Simulation summary

compound & space group & case & theory & remark & C 1s E_B(defective) − E_B(pristine) in the initial-state picture for an atom 1.2 Å from the defect centre [eV] & C 1s E_B(defective) − E_B(pristine) in the initial-state picture for an atom 2.1 Å from the defect centre [eV] & initial-state C 1s BE shift vs. the perfect crystal (avg. of 2 atoms, 2.5 Å from defect center) [eV] & initial-state C 1s BE shift vs. the perfect crystal (avg. of 2 atoms, 3.1 Å from defect center) [eV] & C 1s E_B(defective) − E_B(pristine) in the initial-state picture for an atom 3.3 Å from the defect centre [eV] & average initial-state Si 2p core-level shift (CLS, binding-energy scale) from pristine bulk for 2 atoms in the shell 3.5 Å from the defect center, lower in value of the shell's 2 environments [eV] \\
\hline
4H-SiC & P63mc & As on Si's site next to Ge on Si's site, 4H polytype, charge +1, on the Si site with 4 C at 1.88 to 1.89 Å and the Si site with 4 C at 1.89 to 1.90 Å & DFT-r2SCAN & such values missed their lab check & 1.35 & 0.59 & 1.23 & 0.45 & 1.19 & 0.28 \\